Simulation summary

According to r2SCAN+rVV10 with HSE06 band edges, a Te-site vacancy in MgCdTe$_2$ [R3m, no. 160] (Wyckoff position 3a (0, 0, 0.88)) has a transition level above valence band (+2/0) of 1.05 eV, a transition level below conduction band (+2/0) of 1.17 eV, a transition level above valence band (0/-1) of 1.75 eV, a transition level below conduction band (0/-1) of 0.47 eV, a transition level above valence band (-1/-2) of 1.89 eV and a transition level below conduction band (-1/-2) of 0.33 eV. According to r2SCAN+rVV10 with HSE06 band edges, a Cl-site vacancy in PrErH$_2$Cl$_4$ [P$\bar{6}$m2, no. 187] (Wyck. 2h, x/a = 1/3, y/b = 2/3, z/c = 0.37) (remark: further charges may be stable) has a unpaired electrons (charge +1) of 0.00, a unpaired electrons (charge 0) of 1 and a unpaired electrons (charge -1) of 0.00. According to HSE06, a Be-on-Al substitution in 4H-AlN [P6$_3$mc, no. 186] (2b site (1/3, 2/3, 0.25)) (remark: further charges may be stable) has a transition level above valence band (0/-1) of 1.10 eV and a transition level below conduction band (0/-1) of 4.21 eV. At the r²SCAN level, a (10-10)-oriented surface of Ag1 La3 S7 Sn1 [P6_3, No. 173] (terminated by half a plane of Ag over 2 S) shows a surface energy of 0.67 J/m². At the r²SCAN level, sanmartinite (ZnWO$_4$) shows a formation energy of -2.14 eV per atom. As measured, it has a formation enthalpy of -1273.8 kJ/mol (monoclinic, 298 K). At the r²SCAN level, a (021)-oriented FeCo$_6$Al$_5$ surface [Cmmm, no. 65] (Co termination above Al, Co, Al, Co and Fe) shows a work function of 4.31 eV. According to r²SCAN, vacancy-assisted diffusion of substitutional vanadium on Ti sites in TiN has a migration barrier (in all three dimensions) of 3.66 eV and a top of the highest hop in which the guest moves of 3.41 eV. At the r2SCAN+rVV10 with HSE06 band edges level, a Se-site vacancy in Si$_2$SeS$_3$ [Cm, no. 8] shows a transition level above valence band (0/-1) of 3.20 eV and a transition level below conduction band (0/-1) of 0.29 eV. According to PBE0, a defect pair of a F-on-O substitution and a C-on-O substitution in baddeleyite-type HfO$_2$ (remark: C_O–F_O(+7) has rearranged away from the named sites; C_O–F_O(+7) may not be converged; the host may rearrange around C_O(+6); C_O(+6) may not be converged) has a binding energy (positive if they attract) (C_O(+6) + F_O(+1) → C_O–F_O(+7)) of -1.21 eV. According to r2SCAN with HSE06 band edges, a Mg-on-Sc substitution in YScO$_3$ [Ibca, no. 73] (Wyckoff 8b, (x, y, z) = (0.25, 0.25, 0.25)) has a unpaired electrons (charge +1) of 0.00, a unpaired electrons (charge 0) of 1 and a unpaired electrons (charge -1) of 0.00. At the r2SCAN on a learned potential's paths level, Sr migration by the interstitial mechanism in SrRu2O6 [P-31m] (charge: 2, path: the easiest) shows a migration barrier of 0.90 eV. At the HSE06 level, Zr on La's site in La3CuGeSe7 [P63] shows a transition level above valence band (+1/0) of 1.64 eV and a transition level below conduction band (+1/0) of 0.51 eV. According to r²SCAN, fergusonite LaNbO4 [C2/c] has a formation energy of -3.42 eV per atom. At the r²SCAN level, a random solid solution of V$_x$Mn$_{1-x}$B$_2$ (x = 0.5) [P6/mmm, no. 191] shows a formation energy of -0.52 eV per atom. At the r2SCAN+rVV10 with HSE06 band edges level, a native Y interstitial in YAgTe$_2$ [P$\bar{4}$2$_1$m, no. 113] (remark: further charges may be stable) shows a transition level above valence band (+3/+2) of 0.87 eV, a transition level below conduction band (+3/+2) of 0.58 eV, a transition level above valence band (+2/+1) of 1.20 eV and a transition level below conduction band (+2/+1) of 0.25 eV. At the r²SCAN level, Ba5Au2In [I4/mcm] shows a volume of 40.4 Å³ per atom. According to HSE06, a defect pair of a Cl-on-O substitution and a Cl-on-O substitution in monoclinic Ga$_2$O$_3$ has a net spin moment (charge +2) of 0 μB. According to r2SCAN with HSE06 band edges, a Te-on-Sb substitution in schafarzikite-type MgSb$_2$O$_4$ (at the allowed chemical potentials that minimize its formation energy) has a formation energy with Fermi level in mid gap of 1.11 eV. According to r2SCAN with HSE06 band edges, a Zr-on-Y substitution in SrY$_2$O$_4$ [Cmcm, no. 63] (remark: further charges may be stable) has a unpaired electrons (charge +1) of 0.00 and a unpaired electrons (charge 0) of 1. According to r2SCAN+rVV10 with HSE06 band edges, Se on the Cd site in Cd$_8$Te$_7$Se [F$\bar{4}$3m, no. 216] (16e (0.13, 0.13, 0.13)) (remark: further charges may be stable) has a unpaired electrons (charge +2) of 0.00, a unpaired electrons (charge +1) of 1 and a unpaired electrons (charge 0) of 0.00. According to r2SCAN+rVV10, AuAlS$_2$ [Ibam, no. 72] has an exfoliation energy of 21.9 meV/Å², an exfoliation energy of 104 meV/atom and a layer ionisation energy of 5.33 eV. According to r²SCAN, a (10$\bar{1}$4)-oriented Li$_2$Ta$_4$O$_{11}$ surface [R$\bar{3}$c, no. 167] (O (out of TaO$_2$) termination above Li, TaO (out of TaO$_2$) and O) has an outer atoms move out from slab middle (O) of 0.37 Å. At the r²SCAN level, the (110) surface of CuAlTeSe [Cc] (ending in Cu over Te, from the bulk band edges) shows an electron affinity of 3.44 eV. According to r2SCAN with HSE06 band edges, interstitial H in CsNa8B21O36 [I-4] (in the growth that favours it most) has a formation energy with Fermi level at valence band top (charge +1) of -2.06 eV and a formation energy with Fermi level at valence band top (charge -1) of 5.68 eV. At the r²SCAN level, a neutral Si vacancy in Mg6Cu16Si7 [Fm-3m] (site 4a at 0 0 0, Si-rich) (remark: ends as Cu on Si's site beside a vacancy of Cu) shows a formation energy of 1.44 eV. At the r²SCAN level, a defect pair of a N-on-Se substitution and a Cl-on-Se substitution in ZnSe shows a binding energy (positive if they attract) (Cl_Se(+1) + N_Se(-1) → Cl_Se–N_Se(0)) of 0.48 eV. At the r²SCAN level, a random solid solution of La$_x$Y$_{1-x}$Ir$_3$B$_2$ (x = 0.267) [P6/mmm, no. 191] shows a mean nearest neighbour distances (Y–B) of 3.16 Å. According to r²SCAN, a (110)-oriented Hf$_2$AlSi$_2$ surface [Immm, no. 71] (half a plane of Al termination above Si) has an outer atoms move out from slab middle (Al) of -0.12 Å. According to r²SCAN, a (10$\bar{1}$)-oriented SrNb$_2$O$_6$ surface [C2/m, no. 12] (O termination above O and Nb) has a filled surface states above valence top of 0.78 eV and a tensile surface stress averaged over directions of 1.7 N/m. At the r²SCAN level, a (001)-oriented Ta$_{12}$NbO$_{33}$ surface [C2, no. 5] (O termination above Nb) shows a work function of 5.32 eV. According to r²SCAN, a (11$\bar{1}$)-oriented PtP$_2$O$_7$ surface [P2$_1$/c, no. 14] (O termination above O (out of 3 O), O, P, PO$_2$, O, 2 O (out of 3 O) and O, from the bulk band edges) has an electron affinity of 7.65 eV. At the r²SCAN level, the (10-11) surface of TmCo4B [P6/mmm] (ending in half a plane of Tm over Co) (remark: 4f moments left out) shows a moment within spheres of topmost atoms (Co) of 1.90 μB.